Calculated properties

We ran HISS on a (110) slab of tetragonal FeSi2 (11.4 Å thick layer) (remark: doubtful: it includes the strain energy of another functional's geometry) and found that its surface energy is 2.28 J/m². When a (11-20) slab of InGaTe (P3m1, #156) (6.2 Å thick layer) is calculated with TM (remark: doubtful: it includes the strain energy of another functional's geometry), the surface energy is 0.36 J/m². When a (001) slab of Ta3Mo8 (C2/m, #12) (11.9 Å thick layer) is calculated with PET-MAD-S 1.6 (machine-learned potential), the surface energy is 3.42 J/m². We ran BEEF-vdW on a (100) slab of Cs2PdH4 (P4_2/mnm, #136) (15.3 Å thick layer) (remark: doubtful: it includes the strain energy of another functional's geometry) and found that its surface energy is 0.20 J/m². We ran r²SCAN on the (010) surface of La3Ni4Si2 (C2/m) (6.0 Å film) and found that its surface energy is 1.42 J/m². When the (010) surface of InAlN2 (Pna21) (13.3 Å film) is calculated with r²SCAN, the surface energy is 1.96 J/m². When a (010) slab of Zr2TiGeO8 (Imm2, #44) (9.9 Å thick layer) is calculated with PBEsol, the surface energy is 0.82 J/m². We ran r²SCAN on a (11-20) slab of Rb2KAt3 (P-3m1, #164) (7.8 Å thick layer) and found that its surface energy is 0.18 J/m². When a (001) slab of CsVSe2 (C2/c, #15) (8.0 Å thick layer) is calculated with r2SCAN+rVV10 (remark: doubtful: it includes the strain energy of another functional's geometry), the surface energy is 0.54 J/m². When a (001) slab of Ti2Au (I4/mmm, #139) (11.1 Å thick layer) is calculated with HSE06 (remark: doubtful: it includes the strain energy of another functional's geometry), the surface energy is 3.22 J/m². When a (101) slab of ZrPd2Zn2 (P4/mbm, #127) (10.6 Å thick layer) is calculated with r2SCAN+SOC (remark: doubtful: it includes the strain energy of another functional's geometry), the surface energy is 1.56 J/m². When a (110) slab of MgPtAgGa (F-43m, #216) (4.5 Å thick layer) is calculated with PET-OMAD-S (machine-learned potential), the surface energy is 0.83 J/m². We ran PBEsol on a (100) slab of MgAg2GeO4 (I-4, #82) (12.5 Å thick layer) and found that its surface energy is 0.88 J/m². We ran MACE-MPA-0 (machine-learned potential) on a (11-20) slab of HgPbO3 (R-3, #148) (8.7 Å thick layer) and found that its surface energy is 0.57 J/m². When a (110) slab of SrCa2Au3 (P4/mmm, #123) (12.9 Å thick layer) is calculated with HSE06 (remark: doubtful: it includes the strain energy of another functional's geometry), the surface energy is 0.58 J/m². When the (010) surface of CsRbO2Cl (Cm) (7.3 Å film) is calculated with PBEsol (remark: doubtful: the cells may differ in a second way, such as a distortion that only some of them made, so their differences needn't come from the stated change), the surface energy is 0.16 J/m².